With r²SCAN, we obtain for orthorhombic Ag₂BiSbS₄ [Imma, No. 74] a volume of 22 Å³/atom.
Calculations on a (110)-oriented surface of tetragonal MgCd₂ZnSe₄ [I4̄, No. 82] (Se-terminated, with MgCd beneath, from the bulk band edges) with HSE06 yield an electron affinity of 4.1 eV.
Calculations on a pair made of B-site Mg and a N vacancy (MgB–VN) in cubic BN [F4̄3m, No. 216] with r²SCAN yield a transition level above valence band (+2/+1) of 0.02 eV, a transition level above valence band (+1/0) of 0.55 eV, a transition level above valence band (0/-1) of 3.95 eV and a transition level above valence band (-1/-2) of 5.09 eV.
With r²SCAN, we obtain for trigonal Ba₅Pt₂O₉ [P321, No. 150] a formation energy of -2.2 eV/atom.
With r²SCAN, we obtain for the (100) surface of SrIrP [P213] (ending in Ir over Sr) a work function of 3.2 eV.
Calculations on the (10-14) surface of AgCoS2 [R-3m] (ending in S over AgCo, from the bulk band edges) with HSE06 yield an electron affinity of 4.1 eV.
Calculations on a (114)-oriented surface of tetragonal Hf₃ZrO₈ [I4̄2m, No. 121] (terminated by half a layer of O, with half a layer of O and 2 Hf beneath, from the bulk band edges) with r²SCAN yield an electron affinity of 3.3 eV.
Calculations on hexagonal Sc₂O₂S [P6₃/mmc, No. 194] with r²SCAN yield a formation energy of -3.3 eV/atom. Experiment gives it a formation enthalpy of -1828 kJ/mol (hexagonal, 298 K).
With r2SCAN+rVV10, we obtain for triclinic NaP₁₅ [P1̄, No. 2] a layer thickness between outermost nuclei of 9.85 Å, a layer spacing in the crystal of 11.31 Å and a shortest contact between layers of 3.30 Å.
Calculations on a neutral Ba vacancy (VBa) in orthorhombic Ba₂CrO₄ [Pnma, No. 62] (4c site (0.35, 0.25, 0.93), under Ba-rich conditions) with r2SCAN+U yield a formation energy of 4.8 eV.
Calculations on Zr on Lu's site in Lu6Ge4O17 [P2/c] (site 4g at 0.33 0.41 0.69) with HSE06 yield a transition level above valence band (+1/-1) of 4.37 eV and a transition level below conduction band (+1/-1) of 1.01 eV.
Calculations on YWN3 [C2/c] with r²SCAN yield a cohesive energy with spin-orbit coupling of 6.41 eV/atom.
With r2SCAN+U+rVV10, we obtain for monoclinic MnW₂Cl₁₀ [C2/c, No. 15] a sizes of spin moments (with spin-orbit coupling, Mn) of 4.41 μB.
Calculations on a (100)-oriented surface of tetragonal V₃As₂ [P4/m, No. 83] (As-terminated, with V (out of VAs) and V beneath) with r²SCAN yield a work function of 4.5 eV.
Calculations on a (101̄0)-oriented surface of trigonal TbAl₃Cl₁₂ [P3₁12, No. 151] (terminated by 2 Cl, with 2 Al, 4 Cl, 2 Cl, Tb (out of TbCl₂) and 4 Cl beneath, from the bulk band edges) with HSE06 (remark: 4f levels left out) yield an electron affinity of 3.9 eV.
With HSE06, we obtain for a pair made of Hf-site Zr and an O vacancy (ZrHf–VO) in monoclinic HfO₂ a binding energy (positive if they attract) (Zr_Hf(0) + v_O(+2) → Zr_Hf–v_O(+2)) of 0.03 eV, a binding energy (positive if they attract) (Zr_Hf(0) + v_O(+1) → Zr_Hf–v_O(+1)) of 0.07 eV, a binding energy (positive if they attract) (Zr_Hf(0) + v_O(0) → Zr_Hf–v_O(0)) of 0.07 eV, a binding energy (positive if they attract) (Zr_Hf(0) + v_O(-1) → Zr_Hf–v_O(-1)) of 0.24 eV and a binding energy (positive if they attract) (Zr_Hf(-1) + v_O(-1) → Zr_Hf–v_O(-2)) of 0.24 eV.